First-principles data

Crystal	Space group	Case	Method	Remark	Result
α-quartz SiO2	P3221	platinum in an interstitial position (Pt_{i}), charge -1, spin 1/2, about C1 symmetry, nucleus: O with 2 Si at 1.61 to 1.64 Å, 3.12 Å from the atom with the most spin	r2SCAN on HSE06 geometries	this charge is never the stable one; in a test radical the isotropic part was over 25% off the all-electron value	isotropic ¹⁷O hyperfine coupling a -38.8 MHz; axial ¹⁷O hyperfine coupling b (A∥ = a + 2b) -3.02 MHz
corundum (Al2O3)	-	complex formed by carbon at the aluminum position and a vacancy on the aluminum sublattice (C_{Al}–V_{Al}), charge +2, spin 2, about C1 symmetry, nucleus: O with 3 Al at 1.87 to 1.94 Å, 5.07 Å from the atom with the most spin, mean of 2 alike	PBEsol on HSE06 geometries	the ground state is unsure	isotropic ¹⁷O hyperfine coupling a -6.10 MHz; axial ¹⁷O hyperfine coupling b (A∥ = a + 2b) -22.0 MHz; quadrupole coupling eQVzz/h of ¹⁷O -8.47 MHz; net spin on the atom (in its Voronoi cell) 0.574 electrons
polar orthorhombic HfO2	Pca21	complex formed by nitrogen at the oxygen position and a vacancy on the oxygen sublattice (N_{O}–V_{O}), charge 0, spin 1/2, on the O site with 3 Hf at a mean 2.10 Å and the O site with 4 Hf at a mean 2.18 Å, about C1 symmetry, nucleus: O with 3 Hf at 2.06 to 2.15 Å, 2.1 Å from the atom with the most spin	DD-PBE0 on HSE06 geometries	the electron may be partly the host's own	isotropic ¹⁷O hyperfine coupling a -11.3 MHz; axial ¹⁷O hyperfine coupling b (A∥ = a + 2b) -3.18 MHz; quadrupole coupling eQVzz/h of ¹⁷O 1.19 MHz; net spin on the atom (in its Voronoi cell) 0.046 electrons